First-principles data

r2SCAN+rVV10 run on Sn2CaF6 (#14) finished: net spin moment = 0.00 μB/atom
DFT-r2SCAN run on SnMg7 (#187) finished: net spin moment = 0.00 μB/atom
DFT-r2SCAN run on SnCd6O8 (#225) finished: net spin moment = 0.00 μB/atom
DFT-r2SCAN run on SrLa4Si3O13 (P63) finished: net spin moment = 0.00 μB/atom
DFT-r2SCAN run on GaMgGd (#189) (remark: the magnetic order is undecided) finished: net spin moment = 0.00 μB/atom
DFT-r2SCAN run on Ag3YCl6 (#12) finished: net spin moment = 0.00 μB/atom
DFT-r2SCAN run on ordered Hf0.5Ti0.5Rh (#123) finished: net spin moment = 0.00 μB/atom
DFT (LDA) run on SrMgZr7O16 (P1) finished: net spin moment = 0.00 μB/atom
DFT-r2SCAN run on CuMg7In8F40 (P-1) (remark: the magnetic order is undecided) finished: net spin moment = 0.02 μB/atom
DFT-r2SCAN run on Cd4Au2Mg5 (#12) finished: net spin moment = 0.00 μB/atom
DFT-r2SCAN run on TaNa4N3 (#73) finished: net spin moment = 0.00 μB/atom
r2SCAN+rVV10 run on Y3GeN2 (#194) finished: net spin moment = 0.00 μB/atom